Calculated properties

Within DFT-r2SCAN, magnesium and silicon co-doped Al0.67Sc0.33N, rocksalt phase, at 2.08% and 2.08% of the cation sites, respectively (σ = 0, single SQS configuration, Al30Sc16SiMgN48) (remark: the same calculation in HSE06 missed its lab check) is found to have a theoretical E_g (counting any defect levels) of 1.78 eV.
Within HSE06 on r2SCAN geometries, an O atom (bonded to 3 In and 1 Zn; to 4 In without the defect; 3.19 Å from the defect) at an O vacancy holding two H (charge 0; as two H on metals; the missing O was bonded to 3 In; nearest metals In at 1.8 Å, In at 2.3 Å, In at 2.4 Å, In at 3.1 Å and In at 3.3 Å) in a-InZnO (In:Zn = 5:1) (remark: such values missed their lab check; a learned potential made the glass) is found to have a ¹⁷O quadrupolar coupling constant C_Q of 2.09 MHz.